DFT results

formula & symmetry & functional & computed band gap [eV] \\
\hline
RbCsGeBrI$_{5}$ & #44 & PBE+SOC & 0.00 \\